DFT results

compound, space group, case, functional, remark, result, experiment
hcp Cd, "P63/mmc, hexagonal", pressurized to 6 GPa, PBEsol, -, cell length a 2.913 Å; lattice constant c 5.248 Å; volumetric mass density 9.679 g/cm3; mean nearest-neighbour (NN) spacing 2.913 Å; shortest center-to-vertex distance in the Cd coordination polyhedron 2.913 Å; longest center-to-vertex distance in the Cd coordination polyhedron 3.117 Å, "Cd (P63/mmc) at ambient pressure: density 8.6 g/cm³ (298 K, rounded value); Cd (hcp, P63/mmc) at ambient pressure: a = 2.98, c = 5.62 Å (298 K)"
NbTi3O8, "Immm, orthorhombic", "-1.5% biaxial strain parallel to (001), zero out-of-plane strain", PBEsol, "doubtful: the average over energy may be far from the value at the Fermi level itself, and can even change the other way", electronic density of states near the Fermi level (within about 0.4 eV) 0.341 states/eV per atom, -
Li7HfO6, "R3, rhombohedral", -, SevenNet-0 (machine-learned potential), -, bulk modulus K 77 GPa, -
Sc3In2N5, C2/m, -, PBE, -, volumetric mass density 5.938 g/cm3; mean nearest-neighbour (NN) spacing 2.257 Å; cell length a 10.77 Å; unit-cell edge length b 3.255 Å; lattice constant c 7.925 Å; conventional-cell β 119.0 deg, -